Computed values

1. CaSb$_4$ [#14]: PBEsol bulk modulus B$_0$ 27 GPa
2. γ′-Ni$_3$Al: r2SCAN bulk modulus B$_0$ 203 GPa; vs observed: bulk modulus 179.3 GPa (L1_2)
3. PdHgF$_6$ [#148]: PBEsol bulk modulus B$_0$ 30 GPa
4. TaNbN [#129]: r2SCAN bulk modulus B$_0$ 269 GPa
5. CsRhS$_2$ [#166]: r2SCAN bulk modulus B$_0$ 70 GPa
6. CuMgAlSe3 [Cm]: SG4 bulk modulus B$_0$ 63 GPa
7. AgSbO [Pnma]: PBEsol bulk modulus B$_0$ 53 GPa
8. Ni$_8$Al [#139]: PET-OMat-S (machine-learned potential) bulk modulus B$_0$ 196 GPa
9. CsZnInCl6 [P312]: optPBE-vdW bulk modulus B$_0$ 20 GPa
10. half-Heusler TiPdGe: PBEsol bulk modulus B$_0$ 150 GPa
11. AuPTe$_2$ [#6]: r2SCAN+D3(BJ) bulk modulus B$_0$ 22 GPa
12. ordered TiAl$_{1.5}$In$_{0.5}$N$_3$ [#1]: PET-OMAD-S (machine-learned potential) bulk modulus B$_0$ 178 GPa
13. Ir$_5$Ni$_4$ [#139]: SevenNet-l3i5 (machine-learned potential) bulk modulus B$_0$ 248 GPa
14. Fe$_3$GaTl$_2$ [#123]: LDA bulk modulus B$_0$ 111 GPa
15. TaRuFeIn [#216], on the lattice of TaRuFeAl: r2SCAN bulk modulus B$_0$ 344 GPa
16. Nb$_{11}$Mo [#65]: r2SCAN bulk modulus B$_0$ 181 GPa
17. MgCoSn [P4/nmm]: r2SCAN (remark: doubtful) bulk modulus B$_0$ 71 GPa
18. CS$_2$ [#205]: r2SCAN+D3(BJ) bulk modulus B$_0$ 7 GPa
19. ordered Mg$_{0.5}$Hg$_{0.5}$PbAs$_2$ [#82]: WC bulk modulus B$_0$ 45 GPa
20. Co$_4$Pt$_3$ [#139]: EAM (force field) (remark: doubtful: the cell is unstable against strain in DFT) bulk modulus B$_0$ 208 GPa
21. Co$_2$N [#58]: PBEsol bulk modulus B$_0$ 279 GPa
22. Na$_2$Li$_2$TaO$_4$ [#12]: PET-OMat-S (machine-learned potential) bulk modulus B$_0$ 62 GPa
23. rock-salt InP [Fm-3m], at 1 GPa: vdW-DF-C09 bulk modulus B$_0$ 82 GPa; vs observed: InP (NaCl, Fm-3m): bulk modulus 130 GPa (high-pressure phase, extrapolated to zero pressure, ADXD)
24. rock-salt YAs: PBEsol bulk modulus B$_0$ 83 GPa
25. ordered Fe$_2$NiIn$_{0.5}$Ga$_{0.5}$ [#115]: MACE-MPA-0 (machine-learned potential) bulk modulus B$_0$ 161 GPa
26. Mg2ZnHg4Te7 [R3m]: PET-MAD-S 1.6 (machine-learned potential) bulk modulus B$_0$ 39 GPa
27. Fe$_7$Al [#139]: MEAM (force field) bulk modulus B$_0$ 160 GPa
28. V$_6$NiBi$_2$ [#189], on the lattice of Ti6NiBi2: PET-OMat-S (machine-learned potential) bulk modulus B$_0$ 59 GPa
29. Sc$_5$Co$_4$Pb [#123]: LDA bulk modulus B$_0$ 106 GPa
30. Pt$_5$Cu$_3$ [#166]: MACE-MPA-0 (machine-learned potential) bulk modulus B$_0$ 214 GPa
31. GeSi4C5 [P3m1], on the lattice of SnSi4C5: PET-MAD-S 1.6 (machine-learned potential) bulk modulus B$_0$ 159 GPa
32. Sc$_2$TiInO$_6$ [#146]: MACE-MPA-0 (machine-learned potential) bulk modulus B$_0$ 156 GPa